Calculations on an O atom (bonded to 3 In and 1 Zn; 4.00 Å from the defect) at an O vacancy holding one H (charge -1; as H on metal; the missing O was bonded to 1 In, 1 Ga and 1 Zn; nearest metals Ga at 1.4 Å, In at 1.7 Å, Zn at 2.2 Å, Zn at 3.3 Å and In at 3.5 Å) in am-InGaZnO₄ with r²SCAN (remark: such values missed their lab check; a learned potential made the glass; metals trap two of the electrons, and in HSE06 such forms are almost never as stable as charge +1) yield a ¹⁷O quadrupolar coupling constant C_Q of 2.31 MHz and an asymmetry η_Q of the quadrupole coupling tensor of 0.29.